Sr3CuAg2As3 (R32) (at 6 GPa) was studied in r2SCAN meta-GGA, where its density of states within about 0.2 eV of the Fermi level equals 0.132 states/eV per atom.

Within r2SCAN meta-GGA, AlGaRu2 (Fm-3m) (in the unit cell of Co2GaAl) is found to have a density of states within about 0.2 eV of the Fermi level of 0.635 states/eV per atom, a mean Fermi velocity of 6.171 10⁵ m/s, a Drude plasma energy (mean over directions) of 8.272 eV and a resistivity times mean free path, ρλ (mean over directions) of 5.406 10⁻¹⁶ Ω m².